When the band of the Si-O stretch of O bonded to Hf and Si (mixed with the motion of the slab's own bonds; Hf-O stretch of O bonded to Hf and Si; one mode per cell) at the reacting site after the step O-H* + HfCl4 → O-HfCl3* + HCl on a-SiO2 surface at a coverage of 4.1 OH/nm² (supercell cross-section 1.5 nm²) is calculated with rev-vdW-DF2 (remark: one small patch, and a learned potential made the glass; the product may have lower forms), the mean internuclear distance r of the bonds taking part in the stretch is 1.599 Å. We ran rev-vdW-DF2 on the band of the antisymmetric Si-H stretch of SiH3 bonded to Si (one mode per cell) at the reacting site after the step SiH3Cl(g) → SiH3* + Cl* (at two bonded surface atoms (bare Si and bare Si)) on Si(110) covered with hydrogen except at the reacting site (supercell cross-section 1.3 nm²) (remark: the product may have lower forms) and found that its mean internuclear distance r of the bonds taking part in the stretch is 1.497 Å.